First-principles data

1. Ag2 Cu1 Mg1 (I4/mmm, tetragonal), +2.4% biaxial strain in the (110) plane, other dimensions held: DFT (PBEsol) density of states within about 0.2 eV of the Fermi energy 0.301 states/eV per atom, average electron speed at the Fermi level 12.02 10⁵ m/s, total energy per atom referenced to zero strain 11.71 meV/atom, mean biaxial stress (tension positive) 4.718 GPa